1. monoclinic WRbCl<sub>6</sub> (space group No. 15): r2SCAN+U+rVV10 largest spin moment within a sphere 0.64 μB, mean spin splitting in the top 1 eV of filled states 0.051 eV, mean spin splitting in the bottom 1 eV of empty states 0.038 eV, best other order less best altermagnet -0.1 meV per magnetic atom
2. Rb2MnSnS4 (space group I-4): r2SCAN+rVV10 largest spin moment within a sphere 4.16 μB
3. orthorhombic CoLi<sub>2</sub>Si<sub>2</sub>O<sub>6</sub> (space group No. 43): r2SCAN+U largest spin moment within a sphere 2.50 μB, best other order less best altermagnet -1.6 meV per magnetic atom
4. orthorhombic AlMnGeO<sub>5</sub> (space group No. 58): r2SCAN+U largest spin moment within a sphere 3.30 μB, best other order less best altermagnet -50 meV per magnetic atom
5. monoclinic CuPtSbO6 (space group C2/c, No. 15): r2SCAN+U largest spin moment within a sphere 0.73 μB, best other order less best altermagnet -28 meV per magnetic atom
6. orthorhombic FeZnMg<sub>6</sub>O<sub>8</sub> (space group No. 65): r2SCAN+U largest spin moment within a sphere 3.42 μB
7. monoclinic RuNi<sub>6</sub>Cr<sub>2</sub> (space group No. 12): r2SCAN largest spin moment within a sphere 2.52 μB
8. hexagonal Ti<sub>4</sub>Sc<sub>3</sub> (space group No. 176): r2SCAN largest spin moment within a sphere 0.71 μB